First-principles data

crystal	symmetry	theory	result
AgGaS$_{3}$Zn	Cm	r2SCAN	mean Ag Bader volume 21.7 Å^3; mean Zn Bader volume 13.1 Å^3; mean Ga Bader volume 12.6 Å^3; mean S Bader volume 25.9 Å^3
RbHgI$_{3}$·H$_{2}$O	Cc	r2SCAN+rVV10	mean Rb Bader volume 29.4 Å^3; mean Hg Bader volume 27.5 Å^3; mean O Bader volume 20.1 Å^3; mean H Bader volume 2.9 Å^3; mean I Bader volume 50.0 Å^3
LaMgRh$_{2}$	P4/mmm	r2SCAN	mean La Bader volume 19.0 Å^3; mean Mg Bader volume 6.2 Å^3; mean Rh Bader volume 24.8 Å^3
SrCa2Pd3Pt6	R-3m	r2SCAN	mean Sr Bader volume 17.2 Å^3; mean Ca Bader volume 12.8 Å^3; mean Pd Bader volume 17.6 Å^3; mean Pt Bader volume 21.1 Å^3
LaNi$_{4}$Sn$_{12}$	Im$\bar{3}$	r2SCAN	mean La Bader volume 24.1 Å^3; mean Ni Bader volume 15.5 Å^3; mean Sn Bader volume 25.1 Å^3
CaLaSb$_{4}$	Cmmm	r2SCAN+rVV10	mean Ca Bader volume 15.3 Å^3; mean La Bader volume 25.0 Å^3; mean Sb Bader volume 39.0 Å^3
Cu$_{9}$La$_{2}$Mn$_{3}$P$_{7}$	P$\bar{6}$	r2SCAN	mean La Bader volume 19.7 Å^3; mean Mn Bader volume 11.4 Å^3; mean Cu Bader volume 12.0 Å^3; mean P Bader volume 18.5 Å^3
MgCr2Pd8	C2/m	r2SCAN	mean Mg Bader volume 5.4 Å^3; mean Cr Bader volume 10.8 Å^3; mean Pd Bader volume 17.1 Å^3
Ca2Pd3Ge2	C2/m	r2SCAN	mean Ca Bader volume 13.9 Å^3; mean Pd Bader volume 22.5 Å^3; mean Ge Bader volume 20.9 Å^3
Ag$_{2}$CuLa$_{3}$	Cmmm	r2SCAN	mean La Bader volume 24.7 Å^3; mean Cu Bader volume 26.0 Å^3; mean Ag Bader volume 29.5 Å^3
Ge$_{2}$Mg$_{4}$PtRu	P$\bar{6}$m2	r2SCAN	mean Mg Bader volume 6.6 Å^3; mean Ru Bader volume 35.4 Å^3; mean Pt Bader volume 34.4 Å^3; mean Ge Bader volume 22.2 Å^3
Br$_{7}$Rh$_{3}$Te	P3m1	r2SCAN+rVV10	mean Rh Bader volume 15.4 Å^3; mean Te Bader volume 29.2 Å^3; mean Br Bader volume 29.7 Å^3